Calculated properties

Crystal & Case & Functional & Remark & ²H QCC (C_Q) [MHz] & EFG asymmetry parameter η \\
\hline
InGaZnO$_{4}$ (amorphous) & H atom (of a hydroxyl; nearest O at 1.015 and 1.55 Å; its O has Ga at 1.88 Å (which has 4 O), Ga at 2.06 Å (6 O), In at 2.57 Å (6 O)) at interstitial H (charge -1; as a hydroxyl; nearest metals Ga at 2.4 Å, Ga at 2.5 Å, Ga at 2.7 Å, In at 2.8 Å and Ga at 2.9 Å) & LAK on r2SCAN geometries & such values missed their lab check, which had only other elements; a learned potential made the glass; it may ionize in a larger cell; metals trap two of the electrons, and in HSE06 such forms are almost never as stable as charge +1 & 0.154 & 0.11 \\